Computed values

With DFT (r2SCAN), we obtain for the CaHfPd2 (001) surface [P4/mmm] (another termination) a surface energy of 1.28 J/m2. With PBEsol, we obtain for GaAs: GaAs with 2 N and 1 H added, and 2 As and 1 Ga removed, in charge state −2, structure 2a717a an energy from the start of 4.02 eV. Calculations on LiRh6As4 [P-6m2] with DFT (r2SCAN) yield a density of 9.27 g/cm³, an energy above competing phases of -10 meV/atom, a cohesive energy of 4.74 eV/atom and a states at Fermi level of 0.44 per eV per atom. Calculations on spinel ZnSc2O4 with DFT (r2SCAN) yield a formation energy of -3.18 eV/atom. With RPBE, we obtain for platinum on the (111) face of iridium (temperature 40 °C, pressure 10000 Pa) (remark: counted from water less hydrogen) an energy of adsorbed O of 2.00 eV. Calculations on Ag2MgF4 [I4/mmm] with rev-vdW-DF2 yield a net magnetic moment of 0.00 μB/atom. With r²SCAN, we obtain for BAs doped to 10^18.5 cm⁻³ with beryllium, grown at 900 °C in 10^−3 bar of hydrogen with the anion chemical potential a fraction 0.25 of the way from the anion-poor to the anion-rich limit, and subsequently annealed at 575 °C (remark: an upper limit) a log10 of the compensating charge per cm³ of 12. Calculations on tetragonal silver indium sulfide with DFT (r2SCAN) yield an energy of the cheapest swap of two unlike atoms of 1.24 eV.